DFT results

We ran HSE06 on In2NbPO8 in Amm2, orthorhombic and found that its calculated band gap is 4.34 eV.